First-principles data

interstitial O in amorphous In-Ga-Zn oxide (In:Ga:Zn = 1:2:1), at a site where it rests at charge 0 as a peroxide ion, with O bonded to Ga at 1.91 Å, Zn at 1.94 Å, and O bonded to Ga at 1.87 Å by DD-PBE0 (remark: a learned potential made the glass; not checked against measurements, and a related check on crystals missed; a single hole may be bound too weakly; one site in one model) → effective U of the defect -0.49 eV
gaseous AlEt3, name: triethylaluminium by CCSD(T)//ωB97X-D3(BJ) (remark: not checked against measurements; the ion is at best metastable) → adiabatic electron affinity 0.10 eV, anion vertical detachment energy 0.78 eV
AlH2 adsorbed on the Al-terminated θ-CuAl2(001) surface by optB88-vdW//rev-vdW-DF2 (remark: the same calculation in rev-vdW-DF2 missed its lab check) → formation energy from bulk Al and gaseous H2 -0.42 eV
freestanding (001)-oriented tetragonal HfO2 (P42/nmc) thin film with a thickness of 6 cation layers, indexed with a = 3.6 Å, b = 3.6 Å, c = 5.2 Å, clean slab biaxially strained by -3% by r²SCAN+rVV10 (remark: not checked against measurements) → distance between cation planes 1 and 2, counting inward from the surface (average of top and bottom faces) 2.673 angstrom, distance between cation planes 2 and 3, counting inward from the surface (average of top and bottom faces) 2.645 angstrom, distance between cation planes 3 and 4, counting inward from the surface (average of top and bottom faces) 2.637 angstrom
Si(001) channel with La-doped HfO2/SiO2 as gate dielectric, O atom (bonded to 4 Hf at 2.16 to 2.44 Å; 5.3 Å into the amorphous HfO2 from the SiO2/HfO2 interface nearest the channel's lower face) in a stack by r²SCAN ΔSCF on HSE06 geometries (remark: atoms' shifts narrowly missed their lab check; one small model of the interface; includes this model's interface dipole) → ΔBE(O 1s) vs. the interior mean of the a-SiO2 on the channel's top surface -1.79 eV
O vacancy occupied by a single H atom in amorphous In-Ga-Zn-O (In:Ga:Zn = 1:3:2), mean value over the sites by HSE06 (remark: a learned potential made the glass; not checked against measurements) → lowest Eb, metal-bound H → OH, single hop, charge +1 1.27 eV, min. hopping barrier (single hop), H moving among metals, charge state +1 1.72 eV
HCl-induced Ti–N bond rupture in the oxidized titanium nitride surface model Ti(OH)3-NHTi(OH)3 under aqueous conditions, pathway with the new ligand coordinating to the metal first, 3 additional explicit waters, preformed etchant complex at 1 mol/L by ωB97M-V/SMD//B3LYP-D4 (remark: this method missed its lab check; the change with temperature is unreliable; the metal has fewer neighbors than in many solids, so may react far more easily than its film; the metal may hold too few waters; ωB97M-V's barriers on metals are below measured ones; forms with a further bridge, which can be much lower, were left out) → free energy of activation ΔG_act (80 °C, max. rise from reactants or any prior minimum) 16.9 kJ mol⁻¹, log10 of the pseudo-first-order Eyring rate constant per bond in s⁻¹ at 80 °C and 1 mol/L preassociated etchant 10.4
(10-14)-oriented NiCl2 surface, top Ni atom (originally bonded to 5 Cl) carrying 1 CNCH3, 1.44 nm^2 surface supercell by r²SCAN+rVV10 → Bader charge of the Ni atom 1.12 e, Σq_Bader over the ligands 0.11 e, displacement of the Ni atom toward the vacuum 0.28 angstrom, minimum Ni-surface bond length 2.37 angstrom, residual coordination number of the Ni atom to the surface 5
2H-WSe2, interstitial Cl by r²SCAN+rVV10 with HSE06 band edges (remark: a lower state may be missing) → most positive stable charge 1 e, minimum stable charge state -1 e
wurtzite CdSe (P63mc), P on Se's site by HSE06 (remark: spin-orbit coupling matters here, and is left out; a lower state may be missing; a charge may not be stable; not checked against measurements) → (1+/0) donor level above the valence band 0.32 eV, (1+/0) donor level below the conduction band 1.27 eV, (0/1−) acceptor level above the valence band 0.46 eV, (0/1−) acceptor level below the conduction band 1.12 eV [experiment: CdSe (P63mc): defect level above the valence band 120 meV (for P, acceptor)]
Cu at the coincidence interface of Ir(111) with Ta-terminated WC-type TaN(0001), one solute atom per 1.02 nm², matched at 16:13 surface cells, rotated by 13.9°, TaN strained by 2.7% and 2.7% by r²SCAN (remark: this method missed its lab check; an idealized interface, with no sites tried inside the TaN; the host has moments that may be an artifact; the conductor would break within itself first) → change in ideal work of separation per segregant atom, Rice-Wang thermodynamic model, segregant on the TaN fracture surface (negative if embrittling) -0.33 eV, segregation-induced change in W_sep per unit area (solute staying on the TaN fracture surface) -0.05 J/m²
low-density amorphous InGaZnO4 (5.24 g/cm³), In atom (bonded to 6 O; to 5 O without the defect; 2.72 Å from the defect) at interstitial H (charge +1; as a hydroxyl; nearest metals Zn at 2.4 Å, Zn at 2.4 Å, In at 2.7 Å, In at 2.7 Å and In at 2.7 Å) by r²SCAN (remark: not checked against measurements; a learned potential made the glass; without the cell's charged background, about 0.2 eV higher per unit of positive charge; with the core hole its sign may differ) → In 1s binding energy shift without final-state effects, relative to the In average in the defect-free film -0.28 eV, initial-state In 1s core-level binding energy shift relative to the same atom in the defect-free structure 0.16 eV
ZB InP, Nb replacing In, defect charge +2, concentration 1e20 cm⁻³, carrier-phonon scattering not included by PBEsol (partly with r²SCAN force constants) + T-matrix and Boltzmann transport (remark: the same calculation in r2SCAN missed its lab check on dopants that give free carriers; the defect's scattering is probably a little low; from a small supercell, whose images affect the defect strongly) → phonon thermal conductivity at 300 K with mean free paths limited to 20 nm by boundary scattering 3.20 W/(m·K), phonon thermal conductivity at 300 K with mean free paths limited to 100 nm by boundary scattering 6.41 W/(m·K), phonon thermal conductivity at 300 K with mean free paths limited to 1000 nm by boundary scattering 11.9 W/(m·K)
non-crystalline Ga2O3, Ga atom (bonded to 5 O; 3.09 Å from the defect) at interstitial H (charge -1; as H on metal; nearest metals Ga at 1.6 Å, Ga at 2.3 Å, Ga at 2.6 Å, Ga at 2.7 Å and Ga at 3.1 Å) by HSE06 on r²SCAN geometries (remark: such values missed their lab check; a learned potential made the glass; usually not the lowest form at this charge; includes a lasting rearrangement of the glass) → nuclear quadrupole coupling constant C_Q of ⁷¹Ga 14.5 MHz
β-Si3N4, pair made of Ge replacing Si and a N monovacancy, 3-fold Si-coordinated N site, mean distance 1.74 Å, total magnetic moment 1 μB for q = -2 and 0 μB for q = -3, metastable configuration for q = -2 by DD-r²SCAN (remark: it has rearranged away from the named sites; such values missed their lab check) → vertical emission energy for radiative electron capture at charge state -2 1.11 eV, E_abs for electron photoemission to the conduction band from q = -3 (vertical) 3.35 eV, Eem^vert (h⁺ capture, initial q = -3) 3.60 eV, E_opt (vertical), hole photoionization to the valence band from charge -2 5.84 eV
adsorbed Ta 3-mer on O-modified Ru(0001) (2×2 adlayer, θ = 1/4, hcp threefold sites), best structure found, including reacted configurations by RPBE (remark: the same calculation in r2SCAN+rVV10 missed its lab check; it reacts with the surface, and a lower structure may well be missing) → energy released per atom when isolated adatoms aggregate into the cluster (positive if exothermic) 1.16 eV, formation energy per atom with respect to bulk metal -1.78 eV, Eb/n relative to isolated gas-phase atoms (positive = bound) 9.26 eV
atomic O adsorbed on fluorinated α-Al2O3(0001), with 5.1 terminal F and 5.1 bridging F per nm², coverage 0.73 per nm² by r²SCAN+rVV10 (remark: a bond of the surface opens) → surface deformation energy 2.09 eV, interaction energy of the deformed adsorbate and surface -3.42 eV, non-local dispersion part of the adsorption energy -0.10 eV, change in vibrational zero-point energy (ZPE) due to adsorption 0.09 eV, highest normal-mode wavenumber of the adsorbate in the harmonic approximation 982 cm⁻¹
the gas-phase protolysis GeH4 + HCOOH → GeH3OCHO + H2 by transition-state theory with Eckart tunneling on r²SCAN-D4//ωB97X-D3(BJ) (remark: the same calculation in ωB97M-V missed its lab check on rates) → common logarithm of the high-pressure limiting rate coefficient in cm³ molecule⁻¹ s⁻¹ at 100 °C -31.7, common logarithm of the high-pressure limiting rate coefficient in cm³ molecule⁻¹ s⁻¹ at 200 °C -27.7, common logarithm of the high-pressure limiting rate coefficient in cm³ molecule⁻¹ s⁻¹ at 300 °C -25.1, common logarithm of the high-pressure limiting rate coefficient in cm³ molecule⁻¹ s⁻¹ at 400 °C -23.2
KTaO3 crystallized in a perovskite lattice, (001) film at 0% biaxial strain, space group Pm-3m, pseudocubic axes a ≤ b by GGA-PBEsol (remark: not checked against measurements) → lattice parameter a 3.987 angstrom, lattice parameter b 3.987 angstrom, lattice constant c 3.987 angstrom, V/Z 63.36 Å³, average M–X–M angle between connected octahedra 180.0 degrees
bare W(110) versus amorphous Si3N4 with 4.3 NH2 and 4.3 NH per nm², initial uptake of MoCl5 after the inhibitor benzotriazole (100 Pa; a layer with a one-molecule gap in each cell wherever it stays), precursor at 10 Pa by transition-state theory on rev-vdW-DF2//r²SCAN+rVV10 (no better than guessing on published processes) (remark: this method missed its lab check on sticking probabilities; first steps on ideal surfaces, not a film's selectivity; one patch of a glass that a learned potential made; the slab has a lower form; this approach missed its lab check on selectivity; uptake on Si3N4 is rough; uptake on W(110) may be too high) → log10 of the W(110)/Si3N4 uptake rate ratio at 250 °C 1.5, log10 of the W(110)/Si3N4 uptake rate ratio at 400 °C 2.2, log10 of the W(110)/Si3N4 uptake rate ratio at 550 °C 2.8
one Mo atom on a free-standing trigonal-prismatic (1H) MoS2 monolayer missing two adjacent S atoms from its upper face, at the top of the penetration barrier by r²SCAN+rVV10 → z coordinate relative to the sheet's mid-plane 0.55 angstrom, Bader charge on the Mo atom 0.66 e, m_Hirshfeld(Mo) 0.81 Bohr magnetons, total spin moment M_tot 2 Bohr magnetons, nearest-neighbour Mo–S distance 2.37 angstrom, minimum Mo-Mo interatomic separation 2.44 angstrom
S + Sr system (two neutral atoms in free space), CM-frame energies, classical scattering off the repulsive wall of the lowest electronic state found by scalar-relativistic ωB97M-V (remark: not checked against measurements) → momentum-transfer cross section at 100 eV 4.10 Å², momentum-transfer cross section at 300 eV 2.41 Å², momentum-transfer cross section at 1000 eV 1.14 Å², momentum-transfer cross section at 3000 eV 0.542 Å²
cleavage of the Si-N bond in Si(NH2)2F-NHSiH3 (a Si3N4 model cluster) by aqueous F⁻, with 3 extra explicit water molecules and 1 M etchant, via an associative route by LC-ωPBE-D3(BJ)/SMD//B3LYP-D4 (remark: this method missed its lab check; ωB97M-V's Si-N barriers are far below those from measured etch rates) → free energy of activation ΔG_act (25 °C, max. rise from reactants or any prior minimum) 74.5 kJ mol⁻¹, per-bond log10 TST rate (rate in s⁻¹) for 1 M etchant at T = 25 °C -0.3
amorphous indium gallium zinc oxide with an atomic ratio of In:Ga:Zn = 2:1:3, Ga atom (bonded to 5 O; to 4 O without the defect; 2.68 Å from the defect) at an O vacancy (charge +2; the missing O was bonded to 1 In, 1 Ga and 2 Zn; nearest metals Zn at 1.8 Å, In at 2.1 Å, Zn at 2.5 Å, Ga at 2.7 Å and Zn at 3.1 Å) by LAK on r²SCAN geometries (remark: such values missed their lab check; a learned potential made the glass; includes a lasting rearrangement of the glass) → nuclear quadrupole coupling constant C_Q of ⁷¹Ga 24.2 MHz